Simulation summary

- triclinic ordered GeSe0.25S0.75 (P-1), Mo(Ge), ordered compound, not a random alloy, Wyckoff site 2i, 3 × S at d_avg = 2.44 Å: DD-RSH-CAM shortest Mo–S bond length, q = +1 2.42 Å, Mo displacement from the ideal lattice site, charge state +1 0.76 Å, shortest Mo–S bond length, q = 0 2.44 Å, Mo displacement from the ideal lattice site, charge state 0 0.83 Å, shortest Mo–S bond length, q = -1 2.44 Å, Mo displacement from the ideal lattice site, charge state -1 0.89 Å